413 MAX phase Ti$_{4}$AlN$_{3}$ | HISS | calculated HOMO-LUMO gap: 0.000 eV
TaNb$_{4}$V$_{2}$N$_{7}$ in P-6m2, hexagonal | WC | calculated HOMO-LUMO gap: 0.000 eV
SrV$_{3}$O$_{7}$ in Pmmn, orthorhombic, substitutional Au impurity at the vanadium site (10-fold site), 8.33% Au-doped | DSH | calculated HOMO-LUMO gap: 2.684 eV | total magnetization of the cell: 8 μ_B | maximum spin magnetic moment on a single atom: 0.834 μ_B
Cd$_{2}$Sn$_{2}$As$_{3}$Sb in C2, monoclinic, neutral Sn antisite on the Sb site, 32-atom supercell | SCAN | calculated HOMO-LUMO gap: 0.000 eV
CaP4 in P21/c, neutral P vacancy (3-fold site), 30-atom cell | LDA | calculated HOMO-LUMO gap: 0.000 eV
CaV$_{2}$O$_{5}$ in P2$_{1}$/m, monoclinic, substitutional Ba impurity at the Ca site, 1/4 substitution | LC-ωPBE | calculated HOMO-LUMO gap: 9.263 eV | total magnetization of the cell: 0.000 μ_B | maximum spin magnetic moment on a single atom: 0.762 μ_B
Pb$_{4}$Sn$_{4}$S$_{7}$Se in Pm, monoclinic, neutral missing S atom (site 7 of 7), 32-atom supercell | HSE | calculated HOMO-LUMO gap: 0.000 eV
SnGe$_{8}$Si$_{3}$ in P3m1, trigonal, substitutional As impurity at the Ge site (site 1 of 8), 1/32 substitution | WC | calculated HOMO-LUMO gap: 0.000 eV
Mg2AgInS4 in Cm, neutral Mg vacancy (site 2 of 2), 32-atom cell | HSE | calculated HOMO-LUMO gap: 0.000 eV
MgGeO$_{3}$ ilmenite, substitutional Au impurity at the Ge site, 1/14 substitution | HSE | calculated HOMO-LUMO gap: 2.249 eV | total magnetization of the cell: 1 μ_B | maximum spin magnetic moment on a single atom: 0.393 μ_B
In$_{2}$Al$_{2}$BAs$_{5}$ in R3m, rhombohedral | TM | calculated HOMO-LUMO gap: 0.000 eV
BaCu2O2 in I41/amd, P substituting for O, 1 in 12 | r²SCAN0 | calculated HOMO-LUMO gap: 1.840 eV | total magnetization of the cell: 1 μ_B | maximum spin magnetic moment on a single atom: 0.280 μ_B
BiTeO$_{4}$ in P1, triclinic, substitutional Pb impurity at the Bi site (site 3 of 3), 1/8 substitution | LDA | calculated HOMO-LUMO gap: 0.000 eV
SbP in R3m, neutral Sb vacancy, 32-atom cell | HSE06+D3(BJ) | calculated HOMO-LUMO gap: 0.000 eV
In2Ga6N7As in P3m1, neutral In vacancy (site 1 of 2), 48-atom cell | r²SCAN+rVV10 (remark: doubtful: the moment doesn't fit the electron count, so bands are partly filled on this k-mesh) | calculated HOMO-LUMO gap: 0.000 eV
ordered GeS$_{0.5}$Te$_{0.5}$ in Cc, monoclinic, neutral missing S atom, 32-atom supercell | HSE | calculated HOMO-LUMO gap: 0.000 eV
6H-Ba$_{4}$Ta$_{2}$O$_{9}$ in P6$_{3}$/m, hexagonal, substitutional Ir impurity at the Ta site, 1/4 substitution | r²SCAN0 | calculated HOMO-LUMO gap: 2.445 eV | total magnetization of the cell: 2 μ_B | maximum spin magnetic moment on a single atom: 1.245 μ_B
Ga$_{4}$PAs$_{2}$Sb in P-4m2, tetragonal, substitutional N impurity at the As site, 1/8 substitution | vdW-DF-C09 | calculated HOMO-LUMO gap: 0.000 eV
ScBiS2 in P1, neutral S vacancy (site 2 of 4), 32-atom cell | HSE | calculated HOMO-LUMO gap: 0.000 eV
ordered Sn$_{0.375}$Ge$_{0.0625}$Si$_{0.5625}$ in Cm, monoclinic, neutral missing Sn atom (site 1 of 6), 48-atom supercell | r²SCAN | calculated HOMO-LUMO gap: 0.000 eV
LiVSe2 in R3m, Sn substituting for V, 1 in 7 | GGA-PBEsol (remark: doubtful: the moment doesn't fit the electron count, so bands are partly filled on this k-mesh) | calculated HOMO-LUMO gap: 0.000 eV
K$_{5}$PtAuO$_{2}$ in P4/mmm, tetragonal, substitutional S impurity at the O site, 25% S-doped | r²SCAN0 | calculated HOMO-LUMO gap: 1.844 eV
MgCdZn$_{2}$O$_{4}$ in P2/m, monoclinic, substitutional Ag impurity at the Cd site, 1/4 substitution | HSE | calculated HOMO-LUMO gap: 0.000 eV
BaCuP2O7 in P-1, Sr substituting for Ba, 1 in 4 | HSE | calculated HOMO-LUMO gap: 3.977 eV | total magnetization of the cell: 4 μ_B | maximum spin magnetic moment on a single atom: 0.800 μ_B